Calculated properties

Within harmonic transition-state theory on r2SCAN+rVV10//rev-vdW-DF2, AlCl₃* dissociation to AlCl₂* + Cl* over Al-precovered, Al-terminated Al₃Ti(110) (17.1 adatoms/nm²) (1.4 nm² cell) (remark: the same calculation in rev-vdW-DF2 missed its lab check on clean surfaces' barriers; the surface itself rearranges; may be too fast, as any rise to the separated fragments isn't counted) is found to have a log10(k_f/s⁻¹) at 200 °C of 12.1, a log10(k_f/s⁻¹) at 300 °C of 12.2 and a log10(k_f/s⁻¹) at 400 °C of 12.3. The complex formed by a nitrogen vacancy and aluminum-site boron in wurtzite AlN (space group P6₃mc, no. 186) (net spin 1 μB at charge 0 and 0 μB at charge -1) was studied in HISS (remark: a lower electronic state was found; one vibration describes it poorly; such values missed their lab check), where its HR factor, q = 0, starting at the q = -1 geometry equals 25, its energy of the effective phonon mode at charge 0, 1D configuration coordinate for the 0/-1 transition equals 71 meV, its HR factor, q = -1, starting at the q = 0 geometry equals 28, its energy of the effective phonon mode at charge -1, 1D configuration coordinate for the 0/-1 transition equals 52 meV and its full width at half maximum of the emission band at 0 K for hole capture at charge -1 equals 0.50 eV. Within r2SCAN with HSE06 band edges, Pt on Zn's site in zinc-blende ZnS (space group F-43m) (remark: such peaks were too low in GaN) is found to have an E_em (radiative h⁺ capture, initial charge -1) of 1.36 eV. Within r2SCAN+rVV10, the band of the Zr-N stretch of N bonded to two C and Zr (mixed with the rock of CH3 bonded to N; the higher in wavenumber of 2 such; one mode per cell) at the reacting site after the step O-SiMe3* + ZrCp(NMe2)3 → O-Zr(C5H5)(NMe2)2* + SiMe3(NMe2) (earlier: SiMe3(NMe2) binds at O-H and loses NMe2 as HNMe2) on α-cristobalite SiO₂(101) surface with 4.9 single silanol groups per nm² (1.6 nm² cell) (remark: the product may have lower forms) is found to have a mean bond distance of the stretching bonds of 2.025 Å, a Cartesian force constant of the bonded pair projected onto the bond axis of 17.8 eV/Å² and a relative contribution of the named vibration to the band of 43 %. La on Hf's site next to Zr on Hf's site in monoclinic HfO2 (space group P21/c) (charge 0, spin 1/2, about C1 symmetry, nucleus: Zr with 7 O at 1.97 to 2.27 Å, part of the defect, 3.89 Å from the atom with the most spin) was studied in r2SCAN on HSE06 geometries (remark: the isotropic part lacks core polarization; in a test radical the isotropic part was over 25% off the all-electron value), where its Zr-91 spin-dipolar hyperfine constant A_dip (A∥ = A_iso + 2A_dip) equals -0.08 MHz. Within a mean-field microkinetic model on optB88-vdW//rev-vdW-DF2 (worse than guessing on published processes), thermal ALD of Mo on Mo(110) from MoCp2Cl2, then O2, then CH3OH (doses: 10 Pa for 2 s then 100 Pa for 10 s then 100 Pa for 10 s, with 5 s purges) (remark: this model missed its lab check; the precursor already loosens a ligand as it lands; the model has no sink for the precursor's carbon, so any that stays limits growth; saturation is unsure, as dense layers rebuild the surface; no growth of Mo, with solid C favoured; that may be false, as this functional puts deposition too far uphill) is found to have a net GPC (Mo, 100 °C) of 0.00 atoms/nm² and a net GPC (Mo, 200 °C) of 0.00 atoms/nm². Within LAK on r2SCAN geometries, an O atom (bonded to 1 In, 2 Ga and 1 Zn; 2.47 Å from the defect) at interstitial H (charge +1; as a hydroxyl; nearest metals Zn at 2.4 Å, Ga at 2.4 Å, In at 2.4 Å, Zn at 2.6 Å and In at 2.7 Å) in amorphous mixed oxide of indium, gallium and zinc in the atomic proportions 2:1:3 (remark: such values missed their lab check; a learned potential made the glass; includes a lasting rearrangement of the glass) is found to have a NQCC C_Q for ¹⁷O of -3.33 MHz. Within PBEsol ΔSCF on r2SCAN+rVV10 geometries, a surface O atom (bonded to H and Zr, and to Mo of the adsorbate; 0.2 Å above the adsorbate-free surface's top heavy atom) beside intact adsorbed MoOCl4 on hydroxylated m-ZrO₂(1̄11) slab with 4.5 bridge-bonded OH per nm² of surface (coverage 0.75 per nm²) (remark: its lab check passed, but had no case like this; a bond of the surface opens) is found to have an O 1s BE (vs. E_vac of the adsorbate-free surface, one-point calibration to experiment) of 536.44 eV and an O 1s BE shift from the substrate signal of 1.61 eV. an intermediate of the gas-phase ligand exchange ScCp2Cl + Al(CH3)3 → Sc(CH3)Cp2 + Al(CH3)2Cl (singlet, with both the old and the new bonds) was studied in ωB97X-D3(BJ), where its scandium–chlorine distance for the bond that the reaction cleaves equals 2.53 Å, its Sc-Cl MBO (bond broken on reaction) equals 0.60, its aluminum–carbon distance for the bond that the reaction cleaves equals 2.06 Å, its Al-C MBO (bond broken on reaction) equals 0.68, its Sc-C bond distance (bond that forms during the reaction) equals 2.47 Å and its Mayer bond order of the Sc–C bond formed in the reaction equals 0.49. The reaction Ti* + F* + Ga(NMe2)3(g) → Ti(NMe2)* + GaF(NMe2)2(g) at a top Ti atom (originally bonded to 4 O and 2 F) on anatase TiO₂(101) fluorinated to 10.3 F per nm² (1.16 nm² cell) was studied in HSE06-D3(BJ)//r2SCAN+rVV10 (remark: not checked against measurements), where its ΔE of ligand uptake equals -0.45 eV. a bilayer of H-WSTe (S-W-Te from the bottom) on H-WSTe (Te-W-S from the bottom) with its upper layer shifted 7/12 of the cell's long diagonal from AbA AcA stacking (sites lettered from the bottom, anions in capitals, AbA BaB is at 1/3) was studied in r2SCAN+rVV10 (remark: not checked against measurements), where its E − E(AbA BaB) equals 9.90 meV per unit cell and its interlayer separation measured between the facing planes of atoms equals 3.099 Å. Within harmonic transition-state theory on optB88-vdW//rev-vdW-DF2, the reaction Si3H8* → SiH3SiHSiH3* + H* on Co/Si-terminated CoSi(100) precovered with 3.4 CH2CHCH2 per nm² (1.17 nm² cell) (remark: the same calculation in rev-vdW-DF2 missed its lab check on clean surfaces' barriers; the layer rearranges into a higher form than its reference, and a lower one may exist) is found to have a log10(k_rev/s⁻¹) at 300 °C, per site at unit coverages of 9.8 and a common logarithm of the reaction probability per surface collision from the gas phase at 300 °C, layer blocking not included of 0.0. V_O with added N near the a-Al₂O₃/a-InGaZnO₄ interface (6.6 Å into the amorphous InGaZnO4 from interface 2) was studied in HISS (remark: one site in one model; shallow levels aren't counted; the defect moves or rebonds away from this site; includes a wider rearrangement of the stack; a more oxidized form may be more stable), where its stable charge state at the VBM of amorphous InGaZnO₄ equals 5 e and its thermodynamically stable charge state for E_F at the a-InGaZnO₄ CBM equals -1 e. An O atom (bonded to 2 In and 1 Ga; 2.77 Å from the defect) at an O vacancy holding one H (charge -1; as H on metal; the missing O was bonded to 2 Ga; nearest metals Ga at 1.4 Å, Ga at 1.7 Å, Ga at 2.6 Å, In at 2.9 Å and In at 3.5 Å) in amorphous In-Ga-O with In:Ga = 1:2 was studied in r2SCAN (remark: not checked against measurements; a learned potential made the glass; metals trap two of the electrons, and in HSE06 such forms are almost never as stable as charge +1; without the cell's charged background, about 0.2 eV higher per unit of positive charge; with the core hole its sign may differ), where its ΔE_B(O 1s, initial state) with respect to the pristine-film O average equals -0.53 eV and its O 1s BE shift (initial state only, same atom, defective minus pristine) equals -0.19 eV. Within LAK on r2SCAN geometries, an O atom (bonded to 3 In; 3.94 Å from the defect) at interstitial H (charge +1; as a hydroxyl; nearest metals In at 2.4 Å, Zn at 2.5 Å, Zn at 2.6 Å, In at 2.6 Å and In at 2.6 Å) in amorphous mixed oxide of indium, gallium and zinc in the atomic proportions 3:1:1 (remark: such values missed their lab check; a learned potential made the glass) is found to have a NQCC C_Q for ¹⁷O of 4.45 MHz. Within PBEsol ΔSCF on r2SCAN+rVV10 geometries, a Cl atom (in Cl4Nb; bonded to Nb) of reacted NbCl5 (split into Cl4Nb (on Ir and O) and Cl (on Ir)) on Ir(111) with a quarter monolayer of O adsorbed at fcc hollows in a (2×2) pattern (coverage 0.98 per nm²) (remark: not checked against measurements; other products may be lower) is found to have a ΔE_B(Cl 2p3/2) + Φ(adsorbate-free surface), relative to the average over 5 Cl bonded to Nb in gaseous NbCl₅ of -2.43 eV. A Zr atom (bonded to 6 O at 2.07 to 2.61 Å; 2.2 Å from the defect's centre; 1.6 Å into the amorphous ZrO2 from the interface) at an O vacancy (charge +1; spin moment 1 μB; 1.8 Å into the amorphous ZrO2 from the interface) in a stack of bilayer of a-ZrO₂ on top of a-Al₂O₃ was studied in HSE06 ΔSCF (remark: atoms' shifts narrowly missed their lab check; one small model of the interface; the mean of any spin-split line), where its Zr 3d CLS vs. mean BE inside defect-free a-ZrO₂ equals -1.04 eV. Within r2SCAN with a full core hole, an O atom (neighbours Ga at 1.88 Å (which has 4 O), Ga at 1.89 Å (4 O), In at 2.23 Å (6 O)) in amorphous In-Ga-O with In:Ga = 3:1 (defect-free, quenched sample 5, 1 eV broadening, energy scale calibrated to ZnO's measured peak) (remark: such values missed their lab check; a learned potential made the glass) is found to have an oxygen K-edge XAS onset (0.25 Mb cross-section threshold) of 532.43 eV, an O K-edge absorption centroid position in the 528–548 eV window of 538.50 eV and a position of the only O K-edge absorption peak of 534.7 eV. Within rev-vdW-DF2, SiCl₂N(CH₃)₂(a) → SiClN(CH₃)₂(a) + Cl(a) on the Si-terminated (110) face of Mo₅Si₃ (remark: this method missed its lab check) is found to have an E_a from the adsorbed reactant of 0.47 eV. The N-O pair (N off-centre on a vacant Ni site and O off-centre on a vacant Ni site) in NiSi (space group Pnma) (MnP type structure, 96-site supercell) was studied in PBEsol on rescaled r2SCAN geometries (remark: not checked against measurements; may include binding to the vacancies beside the guests; the two sharing one site, which wasn't tried, may be lower; the interaction reaches far, so further shells and periodic images may matter; only an order of magnitude, with no vibrational entropy), where its log10 of the equilibrium association constant K = [XY]/([X][Y]) in dilute solution at 100 °C (pair and free-solute concentrations per host atom) equals 22.2 and its log10 of the equilibrium association constant K = [XY]/([X][Y]) in dilute solution at 400 °C (pair and free-solute concentrations per host atom) equals 12.4. the addition reaction VOCl₃ + BCl₃ → V(BCl₂O)Cl₄ in the gas phase was studied in transition-state theory with Eckart tunneling on ωB97M-V//ωB97X-D3(BJ) (remark: not checked against measurements; may be far slower at low pressure), where its log10(k_∞/k_coll) at 100 °C equals -15.9, its log10(k_∞/k_coll) at 200 °C equals -13.9, its log10(k_∞/k_coll) at 300 °C equals -12.5 and its log10(k_∞/k_coll) at 400 °C equals -11.5. An H atom (neighbours Zn at 1.86 Å (which has 3 O), In at 2.02 Å (5 O), In at 2.02 Å (2 O); nearest O at 2.70 and 2.71 Å) at an O vacancy holding one H (charge 0; as H on metal; the missing O was bonded to 2 In and 2 Zn; nearest metals In at 1.6 Å, In at 2.1 Å, Zn at 2.3 Å, Zn at 3.1 Å and Zn at 3.5 Å) in amorphous mixed oxide of indium, gallium and zinc in the atomic proportions 5:1:6 was studied in HSE06 on r2SCAN geometries (remark: a learned potential made the glass; it may ionize in a larger cell; this form is never the stable one in HSE06), where its integrated s spin density within the atom's PAW sphere equals 0.032 electrons. the gas-phase dissociative ionization e⁻ + CrO2(OH)(OiPr) → CrO(OH)(OiPr)⁺ + O + 2 e⁻ was studied in ωB97M-V//ωB97X-D3(BJ) (remark: not checked against measurements; the double hybrid and the other functionals disagree), where its minimum energy thermochemically required for the reaction at 0 K equals 12.70 eV. the product complex of the gas-phase protolysis Ir(hfac)(CO)2 + CH3OH → Ir(CH3O)(CO)2 + Hhfac (singlet; Hhfac: hexafluoroacetylacetone (enol), hfac: hexafluoroacetylacetonate) was studied in r2SCAN-D4//ωB97X-D3(BJ) (remark: not checked against measurements), where its ΔH_298 with respect to the isolated reactants equals 64.8 kJ/mol. the reaction Ni(Cp)* → Ni(cyclo[CCHCHCHCH])* + H* on Si-terminated NiSi2(111) precovered with 15.6 Ni per nm² (1.15 nm² cell) was studied in r2SCAN+rVV10//rev-vdW-DF2 (remark: the same calculation in rev-vdW-DF2 missed its lab check on clean surfaces' barriers; it binds differently on the clean surface), where its transition-state energy relative to that on the clean surface, both referenced to the gas phase equals -1.06 eV. The complex formed by a native carbon interstitial and a substitutional silicon atom in diamond (C) (in its lowest form at each charge) was studied in DD-r2SCAN, where its charge-state transition level (2−/0) referenced to the VBM equals 4.07 eV, its linear pressure coefficient of ε(0/-2) − E_VBM equals 0 meV/GPa and its pressure coefficient of E_C − ε(0/-2) equals 5 meV/GPa. Zirconium-site lithium in Pb₂ZrTiO₆ (space group R3m, no. 160) (with the pure elements as reservoirs) was studied in rev-vdW-DF2 with HSE06 band edges (remark: not checked against measurements), where its midgap formation energy equals 4.71 eV and its most stable charge state with the Fermi level at midgap equals -3 e. An In atom (bonded to 5 O; 3.69 Å from the defect) at an O vacancy (charge 0; the missing O was bonded to 2 In and 1 Ga; nearest metals Ga at 1.6 Å, In at 2.0 Å, In at 2.3 Å, In at 3.6 Å and In at 3.7 Å) in amorphous In-Ga-O with In:Ga = 1:1 was studied in LAK on r2SCAN geometries (remark: such values missed their lab check, which had only other elements; a learned potential made the glass), where its nuclear quadrupole interaction constant C_Q(¹¹⁵In) equals -161 MHz. Al(CH₃)₂Cl adsorbed on Al-terminated Al₃Ta(110) precovered with 7.2 Br per nm² (1.4 nm² cell) was studied in RPBE//rev-vdW-DF2 (remark: the same calculation in rev-vdW-DF2 missed its lab check on clean surfaces; the surface itself rearranges; the layer rearranges into a lower form than its reference; may include a further rebuilding of the surface; it binds differently on the clean surface), where its E_ads − E_ads(clean surface), positive if weaker equals 0.99 eV. Within HSE06 on r2SCAN geometries, the nearest metal to an H on metal at an O vacancy holding two H (charge +2) in amorphous In-Ga-O with In:Ga = 1:5 (remark: such values missed their lab check; a learned potential made the glass; some sites include a lasting rearrangement of the glass) is found to have an arithmetic mean of the unsigned ⁷¹Ga quadrupole couplings C_Q (eQV_zz/h) at 9 such gallium sites of 21.4 MHz, a min abs(C_Q) of ⁷¹Ga for 9 sites with Ga as that atom of 7.2 MHz, a largest magnitude of the ⁷¹Ga quadrupole coupling constant C_Q over 9 sites where the metal is Ga of 40.6 MHz, a 1σ site-to-site scatter of the unsigned ⁷¹Ga quadrupole coupling C_Q (e²qQ/h) for 9 sites where the atom in question is Ga of 10.0 MHz, an average magnitude of ⁷¹Ga C_Q in GaO_3H_1 environments (4 sites) of 15.2 MHz and an average magnitude of ⁷¹Ga C_Q in GaO_4H_1 environments (5 sites) of 26.4 MHz. Within harmonic transition-state theory on r2SCAN+rVV10//rev-vdW-DF2, the reaction hfac* → CF2C(O)CHC(CF3)O* + F* on Al/Cu-terminated θ-CuAl2(101) (hfac: hexafluoroacetylacetonate) (remark: the same calculation in rev-vdW-DF2 missed its lab check on barriers; the surface itself rearranges) is found to have a log10(k_f/s⁻¹) at 200 °C of 10.3, a log10(k_f/s⁻¹) at 300 °C of 10.8, a log10(k_f/s⁻¹) at 400 °C of 11.2 and a log10(k_rev/s⁻¹) at 300 °C, per site at unit coverages of -1.4. water-induced Ge–O bond scission in aqueous GeH₂(SiH₃)-OH (a molecular model of SiGe) (3 further explicit waters, in pure water, associative path) was studied in ωB97M-V/C-PCM//B3LYP-D4 (remark: this method missed its lab check; in ωB97M-V/SMD it lies below a neighboring minimum, so is no barrier from that side), where its ΔG_TS1 vs. isolated reactants (Ge–O bond making plus 2 H transfers, T = 25 °C) equals 103.9 kJ/mol and its ΔG‡ of TS2 (Ge–O scission with 2 H transfers, 25 °C) measured from the separated reactants equals 103.9 kJ/mol.